{"compound": "tetragonal CsTl2NbTe4", "space_group": "#121", "system": "(001) facet, film thickness 13.5 Å", "method": "r²SCAN", "surface formation energy [J/m2]": 0.11}
{"compound": "TiCoSn", "space_group": "Pnma", "system": "(100) surface, 12.4 Å film", "method": "r²SCAN", "surface formation energy [J/m2]": 1.66}
{"compound": "monoclinic K2IrBr6", "space_group": "#12", "system": "(001) facet, film thickness 5.9 Å", "method": "DFT-LDA", "remark": "doubtful: it includes the strain energy of another functional's geometry", "surface formation energy [J/m2]": 0.17}
{"compound": "monoclinic La5Ga2", "space_group": "#15", "system": "(001) facet, film thickness 8.7 Å", "method": "HSE", "remark": "doubtful: it includes the strain energy of another functional's geometry", "surface formation energy [J/m2]": 0.78}
{"compound": "tetragonal AgAl4", "space_group": "#139", "system": "(101) facet, film thickness 11.4 Å", "method": "SevenNet-0 (machine-learned potential)", "surface formation energy [J/m2]": 0.63}
{"compound": "NiAg2Cu4", "space_group": "R3m", "system": "(11-20) surface, 5.3 Å film", "method": "WC", "remark": "doubtful: it includes the strain energy of another functional's geometry", "surface formation energy [J/m2]": 1.77}
{"compound": "rhombohedral SrAl", "space_group": "#166", "system": "(11-20) facet, film thickness 11.2 Å", "method": "HSE", "remark": "doubtful: it includes the strain energy of another functional's geometry", "surface formation energy [J/m2]": 0.72}
{"compound": "hexagonal Sr2NiCu", "space_group": "#194", "system": "(10-10) facet, film thickness 7.2 Å", "method": "r²SCAN", "surface formation energy [J/m2]": 0.81}
{"compound": "tetragonal Sc2MnGe2", "space_group": "#127", "system": "(100) facet, film thickness 13.0 Å", "method": "GGA-PBEsol", "remark": "not the ground state", "surface formation energy [J/m2]": 1.87}
{"compound": "monoclinic Ag2Al2SSe3", "space_group": "#5", "system": "(100) facet, film thickness 10.8 Å", "method": "HSE", "surface formation energy [J/m2]": 0.69}
{"compound": "LiCaBi", "space_group": "Pnma", "system": "(100) surface, 15.4 Å film", "method": "HSE", "surface formation energy [J/m2]": 0.86}
{"compound": "rhombohedral Sr2IrZn", "space_group": "#160", "system": "(11-20) facet, film thickness 19.5 Å", "method": "vdW-DF", "remark": "doubtful: it includes the strain energy of another functional's geometry", "surface formation energy [J/m2]": 0.84}
{"compound": "monoclinic Ca5Pd2", "space_group": "#15", "system": "(001) facet, film thickness 3.8 Å", "method": "HSE", "remark": "doubtful: it includes the strain energy of another functional's geometry", "surface formation energy [J/m2]": 0.61}
{"compound": "tetragonal CaRh2GaSi", "space_group": "#129", "system": "(100) facet, film thickness 6.2 Å", "method": "r2SCAN+SOC", "surface formation energy [J/m2]": 1.42}
{"compound": "tetragonal SrCaAg", "space_group": "#107", "system": "(100) facet, film thickness 5.7 Å", "method": "DFT-LDA", "surface formation energy [J/m2]": 0.97}
{"compound": "orthorhombic CaNbBi2O8", "space_group": "#65", "system": "(010) facet, film thickness 10.7 Å", "method": "MACE-MPA-0 (machine-learned potential)", "surface formation energy [J/m2]": 0.38}
{"compound": "orthorhombic SrPd2Al", "space_group": "#59", "system": "(100) facet, film thickness 8.6 Å", "method": "HSE", "remark": "doubtful: it includes the strain energy of another functional's geometry", "surface formation energy [J/m2]": 1.01}
{"compound": "orthorhombic AgPS", "space_group": "#62", "system": "(100) facet, film thickness 11.8 Å", "method": "r2SCAN+rVV10", "remark": "doubtful: it includes the strain energy of another functional's geometry", "surface formation energy [J/m2]": 0.41}
{"compound": "AgInSeTe", "space_group": "Cc", "system": "(010) surface, 8.8 Å film", "method": "GGA-PBEsol", "surface formation energy [J/m2]": 0.31}
{"compound": "orthorhombic NbW3Mo2", "space_group": "#74", "system": "(001) facet, film thickness 9.0 Å", "method": "r²SCAN", "surface formation energy [J/m2]": 3.17}
{"compound": "LaAgOSe", "space_group": "P4/nmm", "system": "(100) surface, 6.1 Å film", "method": "MACE-MPA-0 (machine-learned potential)", "surface formation energy [J/m2]": 0.83}
{"compound": "hexagonal Mg3Y3IrZn2", "space_group": "#189", "system": "(10-10) facet, film thickness 18.5 Å", "method": "PET-MAD-S 1.6 (machine-learned potential)", "surface formation energy [J/m2]": 1.18}
{"compound": "PtGeSb", "space_group": "P21/c", "system": "(001) surface, 8.8 Å film", "method": "PET-OMat-S (machine-learned potential)", "surface formation energy [J/m2]": 0.74}
{"compound": "cubic RuRhZnSn", "space_group": "#216", "system": "(110) facet, film thickness 6.5 Å", "method": "r2SCAN+rVV10", "surface formation energy [J/m2]": 1.99}
{"compound": "cubic MgAg2Cu", "space_group": "#225", "system": "(110) facet, film thickness 8.9 Å", "method": "MACE-MPA-0 (machine-learned potential)", "surface formation energy [J/m2]": 0.83}
{"compound": "tetragonal Y3Ge2", "space_group": "#127", "system": "(100) facet, film thickness 11.3 Å", "method": "GAM", "remark": "doubtful: it includes the strain energy of another functional's geometry", "surface formation energy [J/m2]": 1.35}
{"compound": "Ag2HgGeSSe3", "space_group": "Cm", "system": "(010) surface, 12.4 Å film", "method": "r2SCAN+SOC", "remark": "doubtful: it includes the strain energy of another functional's geometry", "surface formation energy [J/m2]": 0.33}
{"compound": "LiCu2Si", "space_group": "Fm-3m", "system": "(110) surface, 6.0 Å film", "method": "r²SCAN", "surface formation energy [J/m2]": 1.23}
{"compound": "tetragonal LaPd6Te2", "space_group": "#107", "system": "(100) facet, film thickness 8.2 Å", "method": "r2SCAN+SOC", "remark": "doubtful: it includes the strain energy of another functional's geometry", "surface formation energy [J/m2]": 0.92}
{"compound": "trigonal NiCu2", "space_group": "#164", "system": "(0001) facet, film thickness 12.2 Å", "method": "DFT-LDA", "remark": "doubtful: it includes the strain energy of another functional's geometry", "surface formation energy [J/m2]": 1.88}
{"compound": "SrCuCrAs2", "space_group": "I-4m2", "system": "(100) surface, 8.0 Å film", "method": "HSE", "remark": "doubtful: it includes the strain energy of another functional's geometry", "surface formation energy [J/m2]": 0.66}
{"compound": "cubic Fe3As", "space_group": "#221", "system": "(111) facet, film thickness 8.3 Å", "method": "DFT-LDA", "surface formation energy [J/m2]": 1.69}